DFT results

PBEsol on HSE06 geometries gives a boron–nitrogen defect pair (B$_{\mathrm{Ga}}$–N$_{\mathrm{i}}$) in wurtzite gallium mononitride in P6$_3$mc, no. 186 (charge 0, spin 1/2, about Cs symmetry, nucleus: Ga with 4 N at 1.91 to 1.95 Å, 3.64 Å from the atom with the most spin, mean of 2 alike) (remark: the isotropic part lacks core polarization) an isotropic ⁶⁹Ga hyperfine coupling a of 16.8 MHz and an axial ⁶⁹Ga hyperfine coupling b (A∥ = a + 2b) of 1.25 MHz.

HSE06 hybrid DFT gives a nitrogen–vacancy defect pair (N$_{\mathrm{O}}$–V$_{\mathrm{O}}$) in monoclinic gallia (charge 0, spin 1/2, on the O site with 3 Ga at a mean 1.91 Å and the O site with 4 Ga at a mean 2.01 Å, about Cs symmetry, nucleus: Ga with 3 O at 1.85 to 1.88 Å, with the most spin) (remark: this charge is never the stable one; the isotropic part lacks core polarization) an isotropic ⁶⁹Ga hyperfine coupling a of 2589 MHz and an axial ⁶⁹Ga hyperfine coupling b (A∥ = a + 2b) of 80.5 MHz.

HSE06 hybrid DFT predicts that a zinc–hydrogen defect pair (Zn$_{\mathrm{Ga}}$–H$_{\mathrm{i}}$) in InGaZnO$_4$ (indium gallium zinc oxide) in P2/m, no. 10 (Ga and Zn ordered in rows, charge +1, spin 1/2, about C1 symmetry, nucleus: Ga with 5 O at 1.85 to 2.14 Å, 1.94 Å from the atom with the most spin) (remark: the isotropic part lacks core polarization) has an isotropic ⁶⁹Ga hyperfine coupling a of -67.7 MHz and an axial ⁶⁹Ga hyperfine coupling b (A∥ = a + 2b) of 0.99 MHz.

DD-PBE0 on HSE06 geometries predicts that a vacancy of As next to a vacancy of Ga in zinc-blende GaAs in F-43m (charge -1, spin 1/2, about Cs symmetry, nucleus: Ga with 4 As at 2.45 to 2.47 Å, 4.07 Å from the atom with the most spin) (remark: this charge is never the stable one; the isotropic part lacks core polarization) has an isotropic ⁶⁹Ga hyperfine coupling a of 79.5 MHz and an axial ⁶⁹Ga hyperfine coupling b (A∥ = a + 2b) of 5.07 MHz.